Calculated properties

Q: What does LDA give for TiSSe [Pnma]?
A: The density of states N(E) averaged over approximately E$_{F}$ ± 0.4 eV is 0.280 states/eV per atom.

Task: estimate the HLE16 result for Ca4N2HI [R-3m].
Answer: CBM effective mass 1.28 mₑ